| Compound | Symmetry | Functional | Remark | Enthalpy of mixing ΔH$_{mix}$ from the P21/m end members HfW$_{2}$Sn and HfTa$_{2}$Sn [meV atom⁻¹] |
|---|---|---|---|---|
| HfTaWSn | Pm | mBEEF | doubtful: it includes the strain energy of another functional's geometry | -36.90 |